Calculated properties

amorphous InGaZnO4 of low density (5.24 g/cm³), O atom (neighbours Ga at 1.88 Å (which has 4 O), In at 2.10 Å (6 O), Zn at 2.22 Å (5 O), In at 2.36 Å (5 O); 2.82 Å from the defect) at an O vacancy (charge +2; the missing O was bonded to 1 In, 1 Ga and 2 Zn; nearest metals In at 2.3 Å, Zn at 2.4 Å, Zn at 2.5 Å, Ga at 2.8 Å and Zn at 3.4 Å), 1 eV broadening, energy scale calibrated to ZnO's measured peak by LAK with a full core hole on r2SCAN geometries (remark: such values missed their lab check; a learned potential made the glass) → photon energy at which the O K-edge absorption cross section first reaches 0.25 Mb 531.25 eV, center of gravity of the O K-edge absorption from 528 to 548 eV 538.60 eV, O K-edge XAS peak position (1st of 3 peaks) 533.3 eV, O K-edge photoabsorption peak location (no. 2 of 3) 539.1 eV, position of the 3rd of 3 oxygen K-edge X-ray absorption peaks 545.5 eV